Simulation summary

r²SCAN+rVV10 predicts that a neutral Cl monovacancy (VCl) in double perovskite FeNaCs2Cl6 [#225] (30 atoms per supercell) has a total spin moment per cell of 14 Bohr magnetons and a maximum local spin moment of 4.018 Bohr magnetons.
GGA-PBEsol predicts that monoclinic ordered Cd0.75Zn0.25S0.75Te0.25 [#8] (remark: without LO-TO splitting) has an ω_max(Γ) of 289 cm^-1.
PET-MAD-S 1.6 (machine-learned potential) predicts that TaMo3C4 [Pm-3m] has a polycrystalline shear modulus in the Voigt-Reuss-Hill approximation of 92.00 GPa, a Young's modulus E in the Hill approximation of 250.2 GPa, a maximum zone-centre vibrational frequency of the computational cell of 514.8 cm^-1, a Poisson's ratio (Voigt–Reuss–Hill average) of 0.360, a longitudinal wave speed cL in a polycrystal of 6.439 km s⁻¹ and a vt (polycrystal) of 3.012 km s⁻¹.
r²SCAN+SOC predicts that the (1 0 0) surface of orthorhombic IrB [#63] (film thickness 4.0 Å) has a calculated band gap Eg of 0.00 eV.
GGA-PBEsol predicts that neutral Zn on the Al site (ZnAl) (site 2 of 2) in tetragonal Al2ZnW [#119] (36 atoms per supercell) has a mean density of states in a window of roughly ±0.4 eV centred on EF of 0.227 states/eV per atom.
PET-OMAD-S (machine-learned potential) predicts that tetragonal SnCs2Br4I2 [#139] has a polycrystalline shear modulus in the Voigt-Reuss-Hill approximation of 6.06 GPa, a Young's modulus E in the Hill approximation of 15.31 GPa, an elastic stiffness constant C11 of 18.72 GPa, an elastic stiffness constant C12 of 4.73 GPa, an elastic stiffness constant C13 of 8.55 GPa and an elastic stiffness constant C33 of 15.49 GPa.
SevenNet-0 (machine-learned potential) gives the (010) surface of La6PtZn5 [Cmmm] (7.8 Å film) a surface energy γ of 0.57 J m-2.
HSE gives the (101) surface of U2SbN2 [I4/mmm] (3.6 Å film) a work function of 2.91 eV.